r2SCAN run on Sr3Ni2O5 in Cmmm finished: density = 5.623 g/cm³, mean distance to the nearest neighbour = 2.089 Å, lattice constant a = 3.823 Å, lattice constant b = 20.63 Å, lattice constant c = 3.446 Å, mean distance from the Ni site to its 4 nearest neighbours = 1.912 Å
r2SCAN run on Pb2Sn2SeS3 in Cmmm, uniaxially strained by +0.5% along [001] finished: lattice constant a = 8.383 Å, lattice constant b = 11.91 Å, lattice constant c = 4.223 Å, density = 6.515 g/cm³, mean distance to the nearest neighbour = 2.955 Å, shortest distance from Se to its first shell of neighbours = 3.010 Å
r2SCAN+rVV10 run on hafnium nickel aluminum arsenide (Hf2Ni2AlAs) in I-42d, uniaxially strained by +1% along [001] (remark: doubtful) finished: electron effective mass = 0.53 m_e
HISS run on Mn2FePtNi8 in Cm, +1.6% biaxial strain in the (100) plane finished: calculated band gap = 0.00 eV
PET-OMat-S (machine-learned potential) run on NaNi2In2 in C2/m finished: bulk modulus = 51 GPa
PET-OMat-S (machine-learned potential) run on Ru-Pt compound Ru9Pt in P-6m2 (remark: without LO-TO splitting) finished: highest zone-center phonon = 260 cm-1
PET-OMAD-S (machine-learned potential) run on barium iridium oxide (BaIrO2) in Cmcm, (010) in-plane biaxial strain of +1% finished: volume = 17.2 Å³/atom
r2SCAN run on cubic double perovskite ScPb2TaO6 finished: electron effective mass = 0.29 m_e
PBEsol run on Pd-Ag compound Pd4Ag in R-3m, uniaxially strained by -1% along [11-20] (remark: doubtful: the average over energy may be far from the value at the Fermi level itself, and can even change the other way) finished: density of states within about 0.2 eV of the Fermi level = 1.604 states/eV per atom
PBEsol run on Rh-Sn compound RhSn2 in I4/mcm finished: density of states within about 0.2 eV of the Fermi level = 0.396 states/eV per atom
HSE06 run on HgCdTe2 in P-4m2 finished: calculated band gap = 0.73 eV
PBEsol run on Ca3Fe2O5Br2 in I4/mmm, fixed Ca3Fe2O5Cl2 cell finished: magnetic moment = 0.52 μB/atom